Within r²SCAN, the neutral Zn_Si defect (site 1 of 3) in La2Rh3ZnSi4 (space group P-4m2, no. 115) (40-atom supercell) is found to have an electronic density of states near the Fermi level (within about 0.4 eV) of 0.604 states/eV per atom.
Within PBEsol, the neutral V_Ge defect (site 7 of 9) in ordered Sn0.3125Ge0.5625Si0.125 (space group Cm, no. 8) (48-atom supercell) is found to have an electronic density of states near the Fermi level (within about 0.4 eV) of 0.200 states/eV per atom.
Within BEEF-vdW, Fe2CoGa (space group P4/mmm) is found to have an electronic density of states near the Fermi level (within about 0.4 eV) of 0.770 states/eV per atom, a spin polarization near the Fermi level of -64.02 % and a largest local spin magnetic moment μ_spin of 2.443 μB.
The Zn_Al defect in Ti5Al2C3 (space group R-3m, no. 166) (1 out of 8) was studied in r²SCAN, where its electronic density of states near the Fermi level (within about 0.4 eV) equals 0.355 states/eV per atom.
The neutral V_W defect (next to 9 Al and 3 Cu) in W2AgCuAl8 (space group P312, no. 149) (36-atom supercell) was studied in r²SCAN, where its electronic density of states near the Fermi level (within about 0.4 eV) equals 0.455 states/eV per atom.
Within HISS, Ag substituting for Cu in CaNi3CuB (space group P6/mmm) (1 in 6) is found to have an electronic density of states near the Fermi level (within about 0.4 eV) of 0.221 states/eV per atom.
MoCrPt14 (space group P4/mmm, no. 123) was studied in r2SCAN+rVV10, where its electronic density of states near the Fermi level (within about 0.4 eV) equals 1.036 states/eV per atom, its spin polarization near the Fermi level equals 14.52 % and its largest local spin magnetic moment μ_spin equals 3.087 μB.
The neutral V_S defect (site 7 of 9) in Ta2W3S9Se (space group R3m, no. 160) (45-atom supercell) was studied in r2SCAN+rVV10, where its electronic density of states near the Fermi level (within about 0.4 eV) equals 0.233 states/eV per atom.